Computed values

Q: What does r2SCAN+rVV10 give for Mo(CO)6 on substrate-free monolayer h-BN (associative (non-dissociative) adsorption at 0.74 nm⁻²)?
A: The shortest nonbonded distance from adsorbate O to surface B is 3.22 Å.